First-principles data

Q: What does r2SCAN give for Co1 Fe6 Pd1 (Amm2)?
A: The average DOS within approximately ±0.2 eV of the Fermi level is 0.415 states/eV per atom, the degree of spin polarisation around E<sub>F</sub> is -38.61 % and the max. atomic spin moment m<sub>s</sub> is 2.968 μ_B.

Q: What does PW91 give for Fe4 Sb2 Zr3 (P-62m) (uniaxial [11-20] strain of +4.5%) (remark: doubtful: the average over energy may be far from the value at the Fermi level itself, and can even change the other way)?
A: The average DOS within approximately ±0.2 eV of the Fermi level is 0.805 states/eV per atom.